Simulation summary

Crystal & Symmetry & Case & Theory & Remark & Result & lab value \\
\hline
Ta2CO & P3m1, no. 156 & - & HSE03 & without LO-TO splitting & top optical phonon 720 cm⁻¹ & - \\
Hf3SiO8 & Immm, no. 71 & - & HSE06 & - & calculated band gap 4.41 eV & - \\
Mn4Pd4Ge & I4/mmm & - & PBEsol & not the ground state & transverse speed of sound in a polycrystal 2.269 km/s; elastic Debye temperature 314.5 K & - \\
BaZn3Al & I4mm & - & optPBE-vdW & - & density of states within about 0.2 eV of the Fermi level 0.615 states/eV per atom & - \\
MgBeGe2As4 & I-4, no. 82 & in the MgBeSi2As4 lattice & r2SCAN & without LO-TO splitting & top optical phonon 508 cm⁻¹ & - \\
Sn2Ge2SSe3 & R3m, no. 160 & ε_[11-20] = -1.5%, uniaxial & PBEsol & doubtful: it relaxed to a cell whose proportions differ from the given one's by over 8% & lowest optical phonon at the zone centre (negative if imaginary) 29.20 cm⁻¹ & - \\
PtZn2Cu & Cmmm, no. 65 & - & HISS & - & calculated band gap 0.00 eV & - \\
ScZrRuRh & F-43m, no. 216 & - & r2SCAN+rVV10 & - & energy of formation -0.87 eV per atom & - \\
Al2PAs & P3m1, no. 156 & biaxial ε_∥ = +1.2%, (0001) plane & GFN1-xTB (tight binding) & - & volume 21.8 Å³ per atom & - \\
CdZnAlIn3O8 & R3m & - & HSE06 & doubtful: the cell and its end members may not have kept one structure & energy of mixing from CdZnIn4O8 and CdZnAl4O8 in the R3m structure 66.51 meV/atom & - \\
MgIr3 & Imm2, no. 44 & -2.25% biaxial strain parallel to (001), zero out-of-plane strain & MS-B86bl & - & density of states within about 0.2 eV of the Fermi level 0.420 states/eV per atom; mean Fermi velocity 5.908 10⁵ m/s; energy relative to the unstrained cell 32.16 meV/atom; mean in-plane stress, positive in tension -17.07 GPa & - \\
AlZr & P4/nmm, no. 129 & - & vdW-DF-cx & - & calculated band gap 0.00 eV & AlZr (Cmcm): band gap = 0 eV (metallic, no gap) \\
In5Ga2Sb7 & I-4m2 & - & r2SCAN & - & calculated band gap 0.00 eV & - \\
Ge13C & I-4m2, no. 119 & biaxial ε_∥ = -2%, (001) plane & PET-OMAD-S (machine-learned potential) & without LO-TO splitting & top optical phonon 501 cm⁻¹ & - \\
LuAl & Pm-3m, no. 221 & ε_[001] = +1.6%, uniaxial & PBEsol & - & calculated band gap 0.00 eV & - \\
PdInSn & Ima2, no. 46 & - & PBEsol & without LO-TO splitting & top optical phonon 204 cm⁻¹ & - \\
YBS3 & C2/m, no. 12 & - & HSE06 & without LO-TO splitting & top optical phonon 709 cm⁻¹ & - \\
ZnCd3S4 & I-42m, no. 121 & - & HSE06 & doubtful: it includes the strain energy of another functional's geometry & energy of formation -0.79 eV per atom & - \\
AgHg2InS4 & I-42m, no. 121 & ε_[001] = +2%, uniaxial & PET-MAD-S 1.6 (machine-learned potential) & - & volume 25.4 Å³ per atom & - \\
MgMnPt4Au2N2 & I4/mmm & - & HISS & not the ground state & calculated band gap 0.00 eV & - \\
CrMoSi4C6 & P3m1, no. 156 & - & HSE12s & - & net moment 0.17 μB per atom & - \\
TiAg2 & I4/mmm, no. 139 & - & HSE06 & doubtful: it includes the strain energy of another functional's geometry & energy relative to the P4/nmm structure 91.20 meV/atom & - \\
PtAu3 & Pmmm, no. 47 & - & HSE06 & - & volume 16.9 Å³ per atom & - \\
Ca2AuO2Br & R-3m, no. 166 & - & r2SCAN+D3(BJ) & doubtful & hole mass (harmonic mean over directions) 7.325 m_e & - \\